First-principles data

With HSE12s, we obtain for tetragonal CdRh4Zn2Ge [P4/mmm] a computed band gap of 0.00 eV.
Calculations on a neutral iridium vacancy in tetragonal IrGaO4 [I4_1md] (24-atom cell) with HSEsol (remark: doubtful: the average over energy may be far from the value at the Fermi level itself, and can even change the other way) yield a density of states within about 0.4 eV of the Fermi level of 0.198 states/eV per atom.
Calculations on a (0 0 1)-oriented monoclinic ordered KTe0.5Se1.5 surface [P2_1/c] (12.5 Å film) with GAM (remark: doubtful: it includes the strain energy of another functional's geometry) yield a surface energy of 0.12 J/m².
Calculations on rhombohedral ScV3O6 [R3] with DFT-PBEsol yield a magnetic moment of 0.60 μB per atom.
Calculations on lead on the antimony site in monoclinic BaSbAs2 [C2/m] (1 in 8) with DFT-r2SCAN yield a density of states within about 0.4 eV of the Fermi level of 0.164 states/eV per atom.
With DFT-HSE06, we obtain for neutral interstitial hafnium in tetragonal Hf5MoSi4 [P4/m] (30-atom cell) a density of states within about 0.4 eV of the Fermi level of 0.386 states/eV per atom.
Calculations on a two-dimensional crystal of rhombohedral GeI2 (germanium(II) iodide) [R-3m] (1 layer) with HSE06+BSE yield a binding energy of the lowest direct exciton of 0.714 eV and an energy of the lowest bright exciton of 2.554 eV.
Calculations on a neutral O vacancy (site 8 of 9) in TiNbO4 [Cm] (36-atom cell, from the pure elements) with r²SCAN+rVV10 (remark: doubtful: it includes the strain energy of another functional's geometry) yield a formation energy of 6.14 eV.
With BEEF-vdW, we obtain for tetragonal ZrPd2Al5 [I4/mmm] (remark: doubtful: it includes the strain energy of another functional's geometry) a formation energy of -0.68 eV per atom.
With DFT-PBEsol, we obtain for the (110) surface of TiRhCoSn [F-43m] (4.4 Å film) (remark: not the ground state) a mean distance to the nearest neighbour of 2.367 Å, a distance between the film's outermost nuclei of 2.710 Å and a shortest distance between two atoms of 2.202 Å.
Calculations on orthorhombic Hf2Zr3TiIn2 [Fmmm] with DFT-r2SCAN yield a density of 8.846 g/cm³, a mean distance to the nearest neighbour of 3.109 Å, a lattice constant a of 8.786 Å, a lattice constant b of 8.801 Å, a lattice constant c of 8.818 Å and a mean distance from Ti to its 12 nearest neighbours of 3.112 Å.
With SevenNet-l3i5 (machine-learned potential), we obtain for tetragonal In2Sb4O8BrCl [I4/mmm] a highest zone-centre vibration of the computed cell of 516.3 cm⁻¹.